Calculated properties

## SnSi4C5 (R3m), neutral Sn vacancy, 40-atom cell, from the pure elements
DFT-LDA results
remark: doubtful
formation energy: 4.49 eV

## ordered Ge0.2Si0.8 (Imma), neutral silicon-on-germanium antisite defect, 30-site supercell, μ_Ge at the Ge-rich limit
RPBE results
remark: doubtful: it includes the strain energy of another functional's geometry
formation energy: -0.20 eV

## TaSiCSn (Pmm2), neutral missing tantalum atom, 32-atom supercell, referenced to the pure elements
PET-OMAD-S (machine-learned potential) results
formation energy: 1.11 eV

## ordered W0.5Mo0.5STe (P-6m2), neutral tungsten-on-tellurium antisite defect, 24-atom supercell, referenced to the pure elements
rVV10 results
formation energy: 3.93 eV